Calculated properties

Crystal & Symmetry & Theory & Remark & Formation enthalpy [eV/atom] \\
\hline
ZnCo2Lu3 & P4/mmm, No. 123 & GAM & - & -0.07 \\
TaRb2Br2I4 & I4/mmm, No. 139 & WC & doubtful: it includes the strain energy of another functional's geometry & -1.20 \\